Formula & Space group & Method & Remark & Result \\
\hline
L12 Pt3Ag & Pm-3m & EAM (force field) & - & longitudinal acoustic velocity (polycrystalline average) 4.245 km/s; aggregate shear-wave velocity V_S 1.843 km/s; θ_D^el 250.9 K \\
MgMnO3 & Pm-3m & DFT (PBE) & doubtful & DOS within ~0.2 eV of E_F 0.169 states/eV per atom; spin polarization near E_F 94.25 % \\